formula, symmetry, case, theory, remark, result
Al₂AsBi, P3m1, "neutral As-on-Al antisite (next to 1 As and 3 Bi), 36-atom cell, chemical potentials of the pure elements", r²SCAN, doubtful: it includes the strain energy of another functional's geometry, formation enthalpy 1.36 eV
ZrS2, P-3m1, "neutral S-on-Zr antisite, under -4.5% of biaxial strain in the (0001) plane, 27-atom cell", PBE+D3(BJ), -, average outward movement of the atoms coordinating the defect site -0.067 Å; maximum atomic displacement in the host lattice 0.108 Å
GeSi3O8, Cmmm, "In substituting for Si (site 2 of 2), 1 in 6", PBE, -, unit-cell parameter a 6.285 Å; lattice parameter b 6.176 Å; c 5.652 Å; mean dopant-site bond length (CN = 6) 2.075 Å; volumetric strain based on volume per atom 8.204 %
GeSiO₄, P-42₁m, "(100) facet, t_film = 6.5 Å", HSE06@PBE, -, calculated Eg 4.79 eV